Calculated properties

formula  system  method  remark  effective correlation energy U_eff at charge state 0 [eV]
N dangling bond bonded to two Si, close to the interface of Si₃N₄ on (001) Si  0.1 angstroms inside the Si₃N₄ (amorphous) from interface 2  TASK  one site in one model; the same calculation in HSE06 missed its lab check  1.87